Calculated properties

Crystal & Symmetry & Case & Theory & Remark & Result \\
\hline
bond scission of adsorbed CH3CH that gives CH2CH* and H* on ruthenium (10-15) & - & - & harmonic transition-state theory on r2SCAN+rVV10//rev-vdW-DF2 & the same calculation in rev-vdW-DF2 missed its lab check on barriers & log10(k_1/s⁻¹), forward step, T = 200 °C 11.0; log10(k_1/s⁻¹), forward step, T = 300 °C 11.2; log10(k_1/s⁻¹), forward step, T = 400 °C 11.4; log10 of the reverse rate constant in s⁻¹ at 300 °C, per site at unit coverages 5.9 \\
GaAs:C (F-43m, N_C = 6.9×10²⁰ cm⁻³, 3.12% of As sites) & - & periodically repeated neutral dopants, lattice constants fixed at the undoped r2SCAN values, no SOC & TASK on r2SCAN geometries & not checked against measurements & calculated intrinsic band gap of the host material 1.550 eV \\
IrO(hexafluoroacetylacetonate) adsorbed on Ir(111) & - & hfac: hexafluoroacetylacetonate & rev-vdW-DF2 & this method missed its lab check & E_form (ref. Ir(s), H2O(g), CH4(g), HF(g), H2(g)) 10.40 eV \\
amorphous gallium-zinc oxide (1:2 Ga:Zn) & - & Zn atom (neighbours O at 1.92, 1.92 and 2.05 Å; H at 1.63 Å; nearest metal Zn at 2.60 Å; 1.63 Å from the defect) at an O vacancy holding one H (charge -1; as H on metal; the missing O was bonded to 4 Zn; nearest metals Zn at 1.6 Å, Zn at 1.8 Å, Zn at 1.9 Å, Zn at 2.1 Å and Zn at 2.9 Å) & HSE06 ΔSCF on r2SCAN geometries & not checked against measurements; a learned potential made the glass; it may ionize in a larger cell; metals trap two of the electrons, and in HSE06 such forms are almost never as stable as charge +1; without the cell's charged background, about 0.2 eV higher per unit of positive charge & Zn 2p binding energy relative to the average for zinc in the defect-free film -0.17 eV \\
homogeneous gas reaction MoCl4 + H → MoCl3 + HCl (abstraction by H) & - & - & transition-state theory with Eckart tunneling on r2SCAN-D4//ωB97X-D3(BJ) & not checked against measurements; overstated, as the saddle lies below the reactants & log₁₀[k_∞(100 °C)/(cm³ molec⁻¹ s⁻¹)] -9.1; log₁₀[k_∞(200 °C)/(cm³ molec⁻¹ s⁻¹)] -9.3; log₁₀[k_∞(300 °C)/(cm³ molec⁻¹ s⁻¹)] -9.5; log₁₀[k_∞(400 °C)/(cm³ molec⁻¹ s⁻¹)] -9.6 \\
Cu3Au-type Pt3In & - & r2SCAN lattice parameters and atomic positions & r2SCAN+SOC + Boltzmann transport with a constant mean free path & the same calculation in r2SCAN missed its lab check & apparent carrier density 1/(e·abs(⟨R_H⟩)) at 295 K 2.08 ×10²² cm⁻³; ratio of Hall mobility to mean free path (in nm) at 295 K 2.47 cm²/(V s) \\
beta-Si3N4 & P63/m & P on Si's site, charge -1, P relaxed off the site, like an interstitial beside a vacancy, no free-carrier scattering, 1e20 defects/cm³ & PBEsol (partly with r2SCAN force constants) + T-matrix and Boltzmann transport & the same calculation in r2SCAN missed its lab check on dopants that give free carriers; the defect's scattering is probably a little low; this method makes the pure crystal's conductivity far too high & lattice thermal conductivity perpendicular to the c axis at 300 K 69.2 W m-1 K-1; lattice thermal conductivity along the c axis at 300 K 139 W m-1 K-1 \\
Hf(MeCp)2Me(OMe) adsorbed on bare W(110) & - & coverage 0.67 per nm², intact & r2SCAN+rVV10 & partly dissociated, with a bond stretched by over 18%; at best metastable, as a reacted form is lower in r2SCAN+rVV10 & largest change in C-H bond length on adsorption 0.086 Å \\
gas-phase reaction La(OMe)3 + NH3 → La(NH2)(OMe)2 + MeOH & - & - & transition-state theory on PBE0-D3(BJ)//ωB97M-V & not checked against measurements; the saddle lies below the separated products; the reactants first form a complex; the barrier from the reactants' complex may be much higher & log10 of the pseudo-first-order rate constant in s⁻¹ at 100 Pa of co-reactant and 200 °C -1.7; log10 of the pseudo-first-order rate constant in s⁻¹ at 100 Pa of co-reactant and 300 °C 0.0; log10 of the pseudo-first-order rate constant in s⁻¹ at 100 Pa of co-reactant and 400 °C 1.2 \\
In(SiH3)⁺ + SiH3 + 2e⁻ channel in electron ionization of gas-phase In(SiH3)2 & - & - & CCSD(T)//ωB97X-D3(BJ) & not checked against measurements & 0 K thermochemical threshold energy 8.37 eV \\
amorphous In-Ga-Zn-O (In:Ga:Zn = 3:1:2) & - & Zn atom (bonded to 4 O at 1.90 to 2.03 Å), quenched structure 1, no defects & LAK on r2SCAN geometries & such values missed their lab check; a learned potential made the glass & ⁶⁷Zn quadrupolar coupling constant C_Q 35.7 MHz \\
amorphous Al2O3 with 7.2 OH per nm² & - & reaction Mo(CO)6 → Mo(CO)5* + CO at a full inhibitor layer of ethanol (bound by EtOH + OH* → C2H5O* + H2O; 5.4 per nm²), less one molecule per cell,, 1.11 nm² cell & HSE06-D3(BJ)//r2SCAN+rVV10 & not checked against measurements; one patch of a glass that a learned potential made; the slab has a lower form & ΔE_r for forming the adsorbed products from the non-interacting reactants 2.05 eV \\
AlCl3 on the Si(100)-(2×1):H surface, one H on every dimer atom & - & molecular adsorbate, areal density 0.85 nm⁻² & r2SCAN+rVV10 & - & surface preparation energy (distortion to the adsorption geometry) 0.11 eV; E_def(adsorbate) 0.19 eV; interaction energy of the deformed adsorbate and surface -1.04 eV; nonlocal vdW term of the adsorption energy -0.31 eV; change in zero-point vibrational energy on adsorption 0.02 eV; highest adsorbate harmonic frequency 588 cm-1 \\
one K atom on suspended single-layer 1H-WSe2 with one O substituting for Se on the upper side & - & - & RPBE on r2SCAN+rVV10 geometries & not checked against measurements & E_b(top→bottom) through the sheet, referenced to the landing site 8.24 eV; penetration barrier from below, relative to the landing site 7.75 eV \\
the reaction Al(Me-amd)(CH3)* → Al(Me-amd)* + CH3* on Al/Co-terminated CoAl(110) & - & Me-amd: N,N'-dimethylacetamidinate & harmonic transition-state theory on RPBE//rev-vdW-DF2 & - & log10(k_1/s⁻¹), forward step, T = 200 °C 13.0; log10(k_1/s⁻¹), forward step, T = 300 °C 13.1; log10(k_1/s⁻¹), forward step, T = 400 °C 13.1; log10 of the reverse rate constant in s⁻¹ at 300 °C, per site at unit coverages 6.5 \\
wurtzite AlN with O on 6.25% of the anion sites and compensating vacancies on 2.08% of the cation sites & - & (0001) film at +1% biaxial strain, Al47N45O3 cell & r2SCAN+rVV10 & not checked against measurements & unit-cell edge length a 3.135 Å; lattice constant c 4.932 Å \\